{"formula": "zinc-blende HgSe", "sg": "F-43m", "xc": "CHGNet 0.3.0 (machine-learned potential)", "speed of sound (longitudinal, polycrystalline) [km/s]": 2.520, "polycrystalline shear wave velocity [km/s]": 0.533, "Debye temperature ΘD from the average sound velocity [K]": 57.85, "measured": "Debye temperature 151 K (zincblende, from elastic constants, low-temperature limit)"}
{"formula": "Pt4IrCoMn2", "sg": "P4/mmm", "case": "1 + 1 superlattice", "xc": "DFT-PBEsol", "speed of sound (longitudinal, polycrystalline) [km/s]": 4.846, "polycrystalline shear wave velocity [km/s]": 2.663, "Debye temperature ΘD from the average sound velocity [K]": 369.3}
{"formula": "K6OSeS", "sg": "P3m1", "case": "1 + 1 superlattice", "xc": "DFT-PBEsol", "speed of sound (longitudinal, polycrystalline) [km/s]": 3.957, "polycrystalline shear wave velocity [km/s]": 2.288, "Debye temperature ΘD from the average sound velocity [K]": 251.6}
{"formula": "NaCl-type InAs", "xc": "MACE-MPA-0 (machine-learned potential)", "speed of sound (longitudinal, polycrystalline) [km/s]": 3.836, "polycrystalline shear wave velocity [km/s]": 1.998, "Debye temperature ΘD from the average sound velocity [K]": 232.7, "measured": "InAs (F-43m): longitudinal speed of sound 4.35 km/s, transverse speed of sound 2.35 km/s; InAs (zinc blende, F-43m): Debye temperature 247 K"}